crystal, symmetry, case, functional, remark, result
monoclinic ZrO2, -, "substitutional N on the O site paired with substitutional N on the O site, charge +1, spin 1/2, on the O site with 3 Zr at a mean 2.09 Å and the O site with 3 Zr at a mean 2.09 Å, about C1 symmetry, nucleus: O with 4 Zr at 2.16 to 2.28 Å, 5.09 Å from the atom with the most spin", DD-PBE0 on HSE06 geometries, -, isotropic ¹⁷O HFCC -5.70 MHz; electron–nuclear dipolar coupling constant T for ¹⁷O (A∥ = A_iso + 2T) -1.16 MHz; quadrupolar coupling constant χ of oxygen-17 -0.87 MHz; ∫(ρ↑ − ρ↓) dV over the atom's Voronoi cell 0.007 electrons
monoclinic Ga2O3, -, "substitutional Ca on the Ga site paired with substitutional Cl on the O site, charge +1, spin 1/2, on the O site with 3 Ga at a mean 1.91 Å and the Ga site with 6 O at a mean 2.00 Å, about C1 symmetry, nucleus: O with 3 Ga at 1.86 to 1.96 Å, 2.71 Å from the atom with the most spin", HSE06 hybrid DFT, -, isotropic ¹⁷O HFCC -9.94 MHz; electron–nuclear dipolar coupling constant T for ¹⁷O (A∥ = A_iso + 2T) -8.72 MHz; quadrupolar coupling constant χ of oxygen-17 6.74 MHz; EFG asymmetry parameter η 0.18; ∫(ρ↑ − ρ↓) dV over the atom's Voronoi cell 0.047 electrons; spin-up minus spin-down s occupation in the atom's PAW sphere 0.002 electrons
θ-Al2O3, -, "substitutional Hf on the Al site paired with an Al vacancy, charge +1, spin 3/2, on the Al site with 4 O at a mean 1.77 Å and the Al site with 4 O at a mean 1.77 Å, about Cs symmetry, nucleus: O with 3 Al at 1.77 to 1.97 Å, 3.81 Å from the atom with the most spin", PBEsol on HSE06 geometries, the ground state is unsure, isotropic ¹⁷O HFCC -11.6 MHz; electron–nuclear dipolar coupling constant T for ¹⁷O (A∥ = A_iso + 2T) -13.0 MHz; quadrupolar coupling constant χ of oxygen-17 0.92 MHz; ∫(ρ↑ − ρ↓) dV over the atom's Voronoi cell 0.240 electrons
monoclinic HfO2, P21/c, "substitutional La on the Hf site paired with Cu at an interstitial site, charge +1, spin 1/2, about C1 symmetry, nucleus: O with 1 Cu at 1.91 Å, 2 Hf at 2.14 to 2.15 Å and 1 La at 2.42 Å, 1.91 Å from the atom with the most spin", HSE06 hybrid DFT, -, isotropic ¹⁷O HFCC -29.8 MHz; electron–nuclear dipolar coupling constant T for ¹⁷O (A∥ = A_iso + 2T) -16.5 MHz; ∫(ρ↑ − ρ↓) dV over the atom's Voronoi cell 0.091 electrons; spin-up minus spin-down s occupation in the atom's PAW sphere 0.004 electrons; PAW-sphere p spin population of the atom 0.077 electrons
Si2N2O, Cmc21, "Ni on Si's site, charge 0, spin 2, about C1 symmetry, nucleus: O with 2 Si at 1.61 to 1.63 Å, 3.77 Å from the atom with the most spin", DD-PBE0 on HSE06 geometries, -, isotropic ¹⁷O HFCC -3.07 MHz; electron–nuclear dipolar coupling constant T for ¹⁷O (A∥ = A_iso + 2T) -1.04 MHz; quadrupolar coupling constant χ of oxygen-17 -5.33 MHz; ∫(ρ↑ − ρ↓) dV over the atom's Voronoi cell 0.020 electrons
bixbyite Y2O3, -, "substitutional Fe on the Y site, charge -1, spin 2, on the Y site with 6 O at a mean 2.28 Å, about Ci symmetry, nucleus: O with 3 Y at 2.22 to 2.28 Å and 1 Fe at 2.30 Å, 2.3 Å from the atom with the most spin, mean of 4 alike", r2SCAN on HSE06 geometries, in a test radical the isotropic part was over 25% off the all-electron value, isotropic ¹⁷O HFCC -7.80 MHz; electron–nuclear dipolar coupling constant T for ¹⁷O (A∥ = A_iso + 2T) -1.59 MHz
hexagonal GeO2, -, "substitutional Al on the Ge site, charge +1, spin 1, about C2 symmetry, nucleus: O with 2 Ge at 1.72 to 1.76 Å, 2.74 Å from the atom with the most spin, mean of 2 alike", r2SCAN on HSE06 geometries, in a test radical the isotropic part was over 25% off the all-electron value, isotropic ¹⁷O HFCC -3.33 MHz; electron–nuclear dipolar coupling constant T for ¹⁷O (A∥ = A_iso + 2T) -5.57 MHz
rutile SnO2, -, "substitutional Nb on the Sn site paired with substitutional Zn on the Sn site, charge 0, spin 1/2, about Cs symmetry, nucleus: O with 2 Sn at 2.14 to 2.17 Å and 1 Zn at 2.27 Å, with the most spin", r2SCAN on HSE06 geometries, in a test radical the isotropic part was over 25% off the all-electron value, isotropic ¹⁷O HFCC -95.1 MHz; electron–nuclear dipolar coupling constant T for ¹⁷O (A∥ = A_iso + 2T) -118 MHz
MgO, Fm-3m, "B on Mg's site next to Sc on Mg's site, charge +1, spin 1/2, about Cs symmetry, nucleus: O with 4 Mg at 1.98 to 2.12 Å and 1 Sc at 2.04 Å, 2.76 Å from the atom with the most spin, mean of 2 alike", HSE06 hybrid DFT, -, isotropic ¹⁷O HFCC -43.2 MHz; electron–nuclear dipolar coupling constant T for ¹⁷O (A∥ = A_iso + 2T) -4.89 MHz; quadrupolar coupling constant χ of oxygen-17 1.54 MHz; EFG asymmetry parameter η 0.63; ∫(ρ↑ − ρ↓) dV over the atom's Voronoi cell 0.045 electrons; spin-up minus spin-down s occupation in the atom's PAW sphere 0.005 electrons
zircon-type HfSiO4, -, "substitutional B on the Si site paired with H at an interstitial site, charge +1, spin 1/2, about C1 symmetry, nucleus: O with 1 B at 1.41 Å and 2 Hf at 2.17 to 2.28 Å, 2.44 Å from the atom with the most spin", PBEsol on HSE06 geometries, -, isotropic ¹⁷O HFCC -6.61 MHz; electron–nuclear dipolar coupling constant T for ¹⁷O (A∥ = A_iso + 2T) -20.7 MHz; quadrupolar coupling constant χ of oxygen-17 -3.10 MHz; ∫(ρ↑ − ρ↓) dV over the atom's Voronoi cell 0.132 electrons
rutile TiO2, P42/mnm, "Os on Ti's site, charge 0, spin 1, about D2h symmetry, nucleus: O with 3 Ti at 1.94 to 1.98 Å, 4.59 Å from the atom with the most spin, mean of 8 alike", HSE06 hybrid DFT, -, isotropic ¹⁷O HFCC -0.12 MHz; electron–nuclear dipolar coupling constant T for ¹⁷O (A∥ = A_iso + 2T) -0.23 MHz; quadrupolar coupling constant χ of oxygen-17 1.74 MHz; EFG asymmetry parameter η 0.83; ∫(ρ↑ − ρ↓) dV over the atom's Voronoi cell 0.002 electrons; PAW-sphere p spin population of the atom 0.001 electrons
HfZrO4, Pc, "substitutional Mg on the Hf site paired with substitutional W on the Hf site, polar orthorhombic phase, Hf and Zr in alternate (001) planes, charge +1, spin 1/2, about C1 symmetry, nucleus: O with 2 Hf at 2.02 to 2.20 Å and 1 Zr at 2.16 Å, 2.64 Å from the atom with the most spin", DD-PBE0 on HSE06 geometries, -, isotropic ¹⁷O HFCC -9.72 MHz; electron–nuclear dipolar coupling constant T for ¹⁷O (A∥ = A_iso + 2T) -10.4 MHz; quadrupolar coupling constant χ of oxygen-17 1.75 MHz; ∫(ρ↑ − ρ↓) dV over the atom's Voronoi cell 0.059 electrons